Calculated properties

| compound | symmetry | system | method | remark | result |
|---|---|---|---|---|---|
| P substituting for Al at the Σ3 (112)[1-10] symmetric tilt grain boundary in L12 Al3Sc | - | 0.61 at/nm² of solute | r²SCAN | - | minimum P-Sc distance 2.62 angstrom; minimum P-Al distance 2.72 angstrom; Bader charge q$_B$ of the P impurity -1.96 e; dilation normal to the GB plane relative to the clean GB -0.02 angstrom |
| tBuCOOH adsorbed on hydroxylated monoclinic HfO2(-111), with 2.3 terminal OH and 2.3 bridging OH per nm² | - | intact molecule, surface coverage 0.76 nm^-2 | RPBE-D3//r2SCAN+rVV10 | not checked against measurements; at best metastable, as a reacted form is lower in r2SCAN+rVV10 | E$_{ad}$ (negative values indicate attraction to the surface) -1.36 eV |
| MgO | - | P incorporated on the O sublattice, charge -1, atom: Mg with 5 O at 1.98 to 2.19 Å and 1 P at 2.27 Å, 2.3 Å from the defect | r²SCAN | - | net Bader charge on Mg in the ground state 1.64 e; Δq$_{Bader}$(Mg) relative to the pristine bulk -0.03 e |
| monoclinic (P21/c) ZrO2 with Ti on 12.5% of the cation sites | - | clamped to the polar phase's (001) plane at -2% biaxial strain, in its own lowest orientation, one quasi-random Zr28Ti4O64 cell | r2SCAN+rVV10 | not checked against measurements | mean static dielectric constant at fixed strain 21.3; static ε^S$_{33}$ in the film frame, long axis along the normal and twofold axis in the plane 17.2; mean high-frequency relative permittivity 5.16; lowest principal low-frequency permittivity at constant strain, electronic plus ionic 16.8; intermediate principal static dielectric constant (strain-clamped) 23.2; highest principal static relative permittivity at constant strain 24.0 |
| wurtzite Al$_{0.83}$Sc$_{0.17}$N with charge-compensating vacancies on 2.08% of cation sites and 2.08% of N sites | - | unstressed, one Al$_{39}$Sc$_8$N$_{47}$ SQS, uniform polarity inversion across the flat-layer hexagonal state | LDA | not checked against measurements | energy barrier to polarisation reversal, ΔE$_b$ 82.2 meV per formula unit; relative energy of the reversed state (initial state = 0, dopants not redistributed) 2.3 meV per formula unit |
| gas-phase ion-pair dissociation e⁻ + CoOI → CoI⁺ + O⁻ + e⁻ | - | - | ωB97M-V//ωB97X-D3(BJ) | not checked against measurements; unsure, as CCSD(T) disagrees | thermochemical threshold at 0 K 10.68 eV |
| zinc blende SiGe | F$\bar{4}$3m | H interstitial next to the O interstitial, atomically ordered alloy, defect with charge q = +1 | r²SCAN | such values missed their lab check; one k-point can split like atoms by about 0.3 eV; the frozen core may make Si's shifts 10 to 20% too large | ΔE$_B$(Si 2p) w.r.t. perfect bulk (initial-state approx., 1 atom, 1.9 Å from defect center) 0.90 eV; ΔE$_B$(Si 2p) w.r.t. perfect bulk (initial-state approx., 1 atom, 2.8 Å from defect center) 0.28 eV; ΔE$_B$(Si 2p) w.r.t. perfect bulk (initial-state approx., 1 atom, 3.1 Å from defect center) 0.37 eV; ΔE$_B$(Si 2p) w.r.t. perfect bulk (initial-state approx., 1 atom, 3.3 Å from defect center) 0.25 eV; ΔE$_B$(Si 2p) w.r.t. perfect bulk (initial-state approx., 1 atom, 3.6 Å from defect center) 0.30 eV; ΔE$_B$(Si 2p) w.r.t. perfect bulk (initial-state approx., 1 atom, 3.8 Å from defect center) 0.30 eV |
| reduced-density amorphous InGaZnO$_4$ (ρ = 5.24 g cm⁻³) | - | Ga atom (neighbours O at 1.85, 1.87 and 1.89 Å; nearest metal Zn at 2.84 Å; 1.78 Å from the defect) with the most spin in its sphere at an O vacancy (charge +1; the missing O was bonded to 2 Ga and 1 Zn; nearest metals Zn at 1.8 Å, Ga at 1.8 Å, Ga at 2.8 Å, Ga at 3.7 Å and In at 3.9 Å) | r²SCAN | a learned potential made the glass; this form is never the stable one in HSE06 | s-orbital spin population in the atom's PAW sphere 0.110 electrons; on-site p spin magnetisation within the PAW radius 0.115 electrons; on-site d spin population (PAW sphere) 0.003 electrons |
| first intermediate in the aqueous cleavage of the Si-O bond of Si(CH3)(OH)2-OSiH3 (a cluster model of a low-k organosilicate) by water (helped by H2SO4) | - | 3 further explicit waters, etchant at 1 mol/L, its parts already together, associative path; at this point: adduct | B3LYP-D4/C-PCM | - | internuclear distance of the scissile Si–O bond to the leaving group 1.768 angstrom |
| RuAl | Pm-3m | interstitial S, most stable site, S next to 2 Al and 4 Ru, S taken from H2S with release of H2 | r²SCAN | not checked against measurements | energy of solution ΔE$_{sol}$ (ZPE not included) 3.01 eV; E$_{sol}$ (with ZPE) 2.95 eV |
| TiN (100), bare | - | reaction Ru(tmm)(CO)3 → Ru(tmm)(CO)2* + CO* (Ru(tmm)(CO)3 = tricarbonyl(trimethylenemethane)ruthenium) at a full inhibitor layer of trichloro(propyl)silane (bound by Si(nPr)Cl3 → SiC3H7Cl2* + Cl*; 1.7 per nm²), lateral cell area 1.78 nm², under 10 Pa of gas | transition-state theory on optB88-vdW//r2SCAN+rVV10 | not checked against measurements; from a constrained structure, not a true saddle; the product can fall back, so it assumes a further step that takes 1 s; with estimated vibrations | log10 of the site-normalized net reaction rate in s⁻¹ at 150 °C, with competing channels neglected -6.4; log10 of the site-normalized net reaction rate in s⁻¹ at 250 °C, with competing channels neglected -7.5; log10 of the site-normalized net reaction rate in s⁻¹ at 350 °C, with competing channels neglected -8.5 |
| defect complex of an oxygen vacancy and an added nitrogen atom near the a-HfO$_2$/a-In$_2$O$_3$ heterointerface | - | within non-crystalline HfO$_2$, 1.0 Å from interface no. 1 | HSE06 | one site in one model; a lower structure may be missing; not checked against measurements | E$_b$(N) at E$_F$ = E$_C$ of a-In$_2$O$_3$ (vs. free N atom, E$_b$ > 0 means bound) 3.32 eV |